Formula & System & Functional & Remark & E$_a$ from the adsorbed reactant [eV] \\
\hline
CH$_3$C(O)O(ads) → CH$_2$C(O)O(ads) + H(ads) on the Ir(211) surface & - & rev-vdW-DF2 & this method missed its lab check & 1.41 \\
BHOH(ads) → BOH(ads) + H(ads) on the Mo(321) surface & - & r2SCAN+rVV10//rev-vdW-DF2 & the same calculation in rev-vdW-DF2 missed its lab check & 0.17 \\
CH$_3$CH$_2$OH* dissociation to CH$_3$CH$_2$O* + H* on CO/Rh(111) with 9.9 CO species/nm² & 1.01 nm² cell & RPBE//rev-vdW-DF2 & the reactant is unbound in this method, so this means little & 1.44 \\
reaction Ru(cymene)(chd)* → Ru(cyclo[C(C(CH3)2)CHCHC(CH3)CHCH])(chd)* + H* on Ru(0001) precovered with 5.7 NH per nm² & 1.59 nm² cell, chd: 1,3-cyclohexadiene, cymene: p-cymene & rev-vdW-DF2 & this method missed its lab check on clean surfaces' barriers; the barrier may be too high, as the path starts above the reactants' lowest state & 0.76 \\